Compound  System  Method  Remark  Result
Si(100)-(2×1) with the dangling bond of each dimer atom saturated by H  band of the bend of CH bonded to two C and Hf (mixed with the C-C stretch of CH bonded to two C and Hf; the 2nd highest in wavenumber of 6 such; 3 modes per cell) at the reacting site after the step Si-H* + Hf(MeCp)2Me(OMe) → Si-Hf(MeCp)2(OMe)* + CH4, 1.2 nm² cell  rev-vdW-DF2  not checked against measurements; the product may have lower forms  integrated IR absorption intensity per cell, polarised along the surface normal 0.5 km/mol
α-cristobalite SiO2(101) with 4.9 single silanols per nm²  band of the O-H stretch of weakly hydrogen-bonded OH bonded to B (one mode per cell) at the reacting site before the step B-O-H* + HfCl4 → B-O-HfCl3* + HCl (earlier: BCl3 binds at O-H and loses Cl as HCl, then H2O replaces the grafted group's Cl with OH, releasing HCl (twice)), 1.6 nm² cell  rev-vdW-DF2  not checked against measurements  integrated IR absorption intensity per cell, polarised along the surface normal 35 km/mol
β-Si3N4(0001) with 6.0 NH2 and 6.0 NH per nm²  band of the bend of NH bonded to two B and Si (mixed with the bend of NH bonded to two Si; the lower in wavenumber of 2 such; one mode per cell) at the reacting site after the step N-H* + B2H6 → N-B2H5* + H2, 1.5 nm² cell  DFT (PBEsol)  not checked against measurements; the product may have lower forms; rough, from few k-points  absolute IR intensity A per cell (E ∥ surface, both directions summed) 130 km/mol
adsorbate-free (-111) face of monoclinic-phase HfO2  band of the antisymmetric Hf-O stretch of O bonded to four Hf (mixed with the antisymmetric Hf-O stretch of O bonded to three Hf; one mode per cell) at the reacting site after the step HfCl4 → HfCl3* + Cl*, 1.3 nm² cell  rev-vdW-DF2  not checked against measurements; the product may have lower forms; less sure, as it couples to atoms that were held  integrated IR absorption intensity per cell, polarised along the surface normal 0.7 km/mol
amorphous InGaZnO4 with 6.9 OH per nm²  band of the rock of CH3 bonded to Sn (the lower in wavenumber of 2 such; 3 modes per cell) at the reacting site before the step O-SnMe3* + H2O → O-SnMe2(OH)* + CH4 (earlier: SnMe4 binds at O-H and loses Me as CH4), 1.2 nm² cell  DFT (PBEsol)  not checked against measurements; one small patch, and a learned potential made the glass  integrated IR absorption intensity per cell, polarised along the surface normal 2.5 km/mol